{"formula": "elementary step HCOOH* → HCOO* + H* on O-covered Ru(0001) with 9.8 preadsorbed O atoms per nm²", "case": "lateral cell area: 1.02 nm²", "xc": "RPBE//rev-vdW-DF2", "forward barrier Ea,fwd, referenced to the adsorbed reactant [eV]": 0.79, "reverse reaction barrier with respect to separately adsorbed products [eV]": 0.92, "ΔEa,app (covered − clean), with gas-phase reference states [eV]": 0.48}
{"formula": "wurtzite GaN", "case": "lithium–silicon defect pair (Li_{Ga}–Si_{Ga}), charge -1, atom: N with 1 Si at 1.72 Å, 2 Ga at 1.93 Å and 1 Li at 2.13 Å, 1.7 Å from the defect", "xc": "r²SCAN", "ground-state partial charge on nitrogen from Bader analysis [e]": -1.93, "Δq_Bader(N) relative to the pristine bulk [e]": -0.32}
{"formula": "outward diffusion of N at the Mo(100) surface", "case": "1.3 N atoms/nm², from its most stable site 2.15 to 4.3 Å deep to that up to 2.15 Å deep", "xc": "RPBE + harmonic transition-state theory on rescaled rev-vdW-DF2 geometries and vibrations", "remark": "the same calculation in rev-vdW-DF2 missed its lab check", "base-10 logarithm of the rate constant in s⁻¹ at 200 °C": 3.5, "base-10 logarithm of the rate constant in s⁻¹ at 300 °C": 5.1, "base-10 logarithm of the rate constant in s⁻¹ at 400 °C": 6.3}
{"formula": "zinc-blende SiGe", "sg": "No. 216", "case": "gallium–vacancy defect pair (Ga_{Si}–V_{Si}), an ordered alloy, charge 0, spin 1/2, about C1 symmetry, nucleus: Ge with 2 Si at 2.43 to 2.45 Å and 1 Ga at 2.56 Å, 3.63 Å from the atom with the most spin", "xc": "HSE", "remark": "the isotropic part lacks core polarization", "germanium-73 hyperfine tensor eigenvalue closest to zero [MHz]": -37.8, "principal HFCC A(⁷³Ge), intermediate in magnitude [MHz]": -38.7, "principal ⁷³Ge HFCC of greatest magnitude [MHz]": -45.3}
{"formula": "HfO2 (hafnium oxide)", "sg": "No. 29", "case": "magnesium–titanium defect pair (Mg_{Hf}–Ti_{Hf}), global-minimum configuration found for each charge state", "xc": "r²SCAN", "remark": "not checked against measurements", "lowest principal value of the defect elastic dipole, q = -2, Fermi energy at the valence-band maximum (expansion positive) [eV]": -4.5, "elastic dipole tensor, middle principal component, q = -2, EF at VBM, positive if the defect expands the lattice [eV]": -0.8, "P1 in the -2 charge state for EF = Ev (elastic dipole principal values ordered P1 ≥ P2 ≥ P3, positive for dilatation of the crystal) [eV]": 0.5}
{"formula": "first transition state in the aqueous cleavage of the Sn-O bond of Sn(OH)3-OSn(OH)3 (a cluster model of SnO2) by NH2OH (by its O)", "case": "3 further explicit waters, etchant at 1 mol/L, a path on which the metal first binds the new group; at this point: Sn-O forms and H transfer", "xc": "B3LYP-D4/C-PCM", "Sn-O bond distance (bond to the leaving group) [Å]": 2.099, "abs(ν_imag) [1/cm]": 79, "internuclear distance of the nascent Sn–O bond [Å]": 3.058, "∠(forming bond, bond to LG) [degrees]": 74}
{"formula": "low-cristobalite SiO2(101) (single-silanol coverage: 4.9 nm⁻²)", "case": "band of the bend of OH bonded to Si and Zr (one mode per cell) at the reacting site after the step O-SiMe3* + ZrCl4 → O-ZrCl3* + SiMe3Cl (earlier: SiMe3(NMe2) binds at O-H and loses NMe2 as HNMe2), A_cell = 1.6 nm²", "xc": "GGA-PBEsol", "remark": "not checked against measurements; the product may have lower forms; rough, from few k-points", "total in-plane IR intensity per cell (both components added) [km/mol]": 120}
{"formula": "Re at the coincidence interface of Cu(111) with Ru(0001)", "case": "most stable site, one solute atom per 0.72 nm², matched at 13:12 surface cells, rotated by 16.1°, Ru strained by -2.7% and -2.7%", "xc": "r²SCAN", "remark": "an idealized interface, with no sites tried inside the Ru", "shortest Re-Ru distance from the solute [Å]": 2.46, "shortest Re-Cu distance from the solute [Å]": 2.50, "net atomic charge of the Re solute (Bader) [e]": 0.14, "volume of the Voronoi polyhedron around the Re solute [Å³]": 12.5}
{"formula": "decomposition of adsorbed Ti(CH3)Cl3 to adsorbed Ti(CH2)Cl3 and adsorbed H on silicon-terminated C54 TiSi2(111) with 10.3 preadsorbed chlorine atoms per square nanometer", "case": "lateral cell area: 1.36 nm²", "xc": "r2SCAN+rVV10//rev-vdW-DF2", "remark": "the same calculation in rev-vdW-DF2 missed its lab check on clean surfaces' barriers; the layer has a lower arrangement that the search missed; the surface itself rearranges; counts from the reactant's rearranged layer; the top may be too high, as its layer is in a higher form than the reactant's; may include a further rebuilding of the surface", "energy of the activated complex relative to the reactant in the gas phase [eV]": 1.58}
{"formula": "Ti diffusion along the Σ5 (310)[001] symmetric tilt grain boundary in fcc Rh", "xc": "RPBE", "remark": "the same calculation in r2SCAN missed its lab check; may depend on the cell's width", "diffusion barrier of the Ti interstitial or interstitialcy along [001] [eV]": 0.39, "diffusion barrier of the Ti interstitial or interstitialcy along [1-30] [eV]": 0.44}
{"formula": "I-adsorbed Si(100) (θ = 10.2 I/nm², clean starting surface: p(2×2), buckled dimers)", "case": "reaction HI(g) → I(surface) + 1/2 H2(g), A = 1.18 nm² per surface cell", "xc": "RPBE//r2SCAN+rVV10", "remark": "r2SCAN+rVV10 missed its lab check on metals; a rebuilt layer, which a real surface needn't reach", "mean differential reaction energy over the range from zero to this coverage [eV]": -0.71}
{"formula": "hydroxylated (0001) surface of α-Al2O3 with a bridging OH coverage of 15.3 per nm²", "case": "ordered monolayer of the aminosilane C15H35NOSi (O-H* + R-SiMe2(NMe2) → O-SiMe2R* + HNMe2, R = 11-hydroxyundecyl), packing density 2.04 molecules/nm², 2 per supercell", "xc": "rev-vdW-DF2", "remark": "this kind of calculation missed its lab check; such tilts were far too large", "mean θ_tilt (tail axis to surface normal) [degrees]": 66.5}